DFT results

Calculations on one impact of a neutral 25 eV Ar atom on initially bare Si(100), with buckled dimers (p(2×2)), after adding 13.5 F per nm² (incident along the normal, aimed at a point 0.1 Å from the highest atom, which is F, on a line that passes 0.10 Å from F 1.0 Å above the top and 1.01 Å from Si 0.2 Å below the top, slab at 0 K, depths below the host's highest atom, negative above it) with r²SCAN molecular dynamics (remark: the slab is thin for this impact; one trajectory, not a mean) yield a projectile depth d(t = 1.2 fs) of -4.20 Å, a projectile depth d(t = 7.1 fs) of -3.55 Å, a projectile depth d(t = 13.1 fs) of -2.90 Å, a projectile depth d(t = 19.9 fs) of -2.27 Å, a projectile depth d(t = 36.5 fs) of -1.63 Å and a projectile depth d(t = 61.2 fs) of -1.03 Å.